Calculated properties

Q: What does HSE06 give for a neutral Co vacancy in Mg2RuCoSb2 (C2/c) (24-atom cell)?
A: The electronic DOS in a window of about ±0.4 eV centered on the Fermi energy is 0.339 states/eV per atom and the spin polarisation of the electronic states near the Fermi level is 10.53 %.

Task: estimate the GGA-PBEsol result for the neutral point defect v_Zr (site 1 of 3) in Zr₃Nb₄N₇ (Cm) (42-atom supercell).
Answer: electronic DOS in a window of about ±0.4 eV centered on the Fermi energy 0.330 states/eV per atom

Task: estimate the AM05 result for rock-salt ScS (Fm-3m).
Answer: electronic DOS in a window of about ±0.4 eV centered on the Fermi energy 0.558 states/eV per atom

Q: What does optPBE-vdW give for La₂YRh₄Sb₃ (P-4m2)?
A: The electronic DOS in a window of about ±0.4 eV centered on the Fermi energy is 0.739 states/eV per atom.

Q: What does r²SCAN give for BaVNiP2 (I-4m2)?
A: The electronic DOS in a window of about ±0.4 eV centered on the Fermi energy is 0.428 states/eV per atom, the spin polarisation of the electronic states near the Fermi level is 43.30 % and the largest local magnetic moment (spin contribution) is 1.345 μB.

Q: What does r²SCAN give for Hf3ZrZn2In5 (Pm)?
A: The electronic DOS in a window of about ±0.4 eV centered on the Fermi energy is 0.370 states/eV per atom, the isotropic shear modulus μ (Hill approximation) is 59.40 GPa, the polycrystalline Young's modulus (Hill) is 149.0 GPa, the mixing energy relative to Zr₄Zn₂In₅ and Hf₄Zn₂In₅ in the P2/m structure is 2.616 meV/atom, the Poisson's ratio (Hill) is 0.254 and the v_L (polycrystal) is 4.285 km s⁻¹.

Task: estimate the GGA-PBEsol result for L12 CrCo₃ (remark: doubtful).
Answer: electronic DOS in a window of about ±0.4 eV centered on the Fermi energy 1.237 states/eV per atom, spin polarisation of the electronic states near the Fermi level -32.09 %, isotropic shear modulus μ (Hill approximation) 166.5 GPa, polycrystalline Young's modulus (Hill) 389.4 GPa, elastic modulus C11 343.7 GPa and elastic modulus C12 122.6 GPa

Q: What does HSE12 give for Ba3Au2Zn2P4 (P-3m1)?
A: The electronic DOS in a window of about ±0.4 eV centered on the Fermi energy is 0.078 states/eV per atom.

Task: estimate the GGA-PBEsol result for the point defect Zr_Hf in HfCuAl₂ (P4/mmm) (substitution level 1/8).
Answer: electronic DOS in a window of about ±0.4 eV centered on the Fermi energy 0.377 states/eV per atom

Q: What does r²SCAN give for a neutral F interstitial in PdTl2F5 (P4/mmm) (32-atom cell) (remark: doubtful: the k-mesh, or the interpolation on it, may be too coarse)?
A: The electronic DOS in a window of about ±0.4 eV centered on the Fermi energy is 0.092 states/eV per atom.

Q: What does r²SCAN give for MoIr₄Rh₂Ga (P4/mmm)?
A: The electronic DOS in a window of about ±0.4 eV centered on the Fermi energy is 0.595 states/eV per atom, the isotropic shear modulus μ (Hill approximation) is 170.3 GPa, the polycrystalline Young's modulus (Hill) is 431.6 GPa, the elastic modulus C11 is 566.1 GPa, the elastic modulus C12 is 131.5 GPa and the elastic modulus C13 is 224.4 GPa.

Q: What does BLYP give for the point defect Hg_In (site 1 of 5) in Ba₂In₇Al (C222) (substitution level 1/21)?
A: The electronic DOS in a window of about ±0.4 eV centered on the Fermi energy is 0.312 states/eV per atom.

Task: estimate the v2-sregTM result for the neutral point defect v_Cr (site 2 of 2) in Ba₂SrCr₂O₈ (R3m) (26-atom supercell).
Answer: electronic DOS in a window of about ±0.4 eV centered on the Fermi energy 0.443 states/eV per atom, spin polarisation of the electronic states near the Fermi level 26.25 %, net μ_spin per cell 4.373 μB and largest local magnetic moment (spin contribution) 0.776 μB

Task: estimate the HSE06 result for the point defect H_O (4-fold site) in Ti₄O₅ (I4/m) (substitution level 1/20).
Answer: electronic DOS in a window of about ±0.4 eV centered on the Fermi energy 0.320 states/eV per atom

Task: estimate the optB88-vdW result for La₃Pd₅Si (C2/m).
Answer: electronic DOS in a window of about ±0.4 eV centered on the Fermi energy 0.526 states/eV per atom

Q: What does GGA-PBEsol give for Sb substituting for Si (site 2 of 5) in W3Mo2Si10 (I4/mmm) (10% Sb)?
A: The electronic DOS in a window of about ±0.4 eV centered on the Fermi energy is 0.221 states/eV per atom.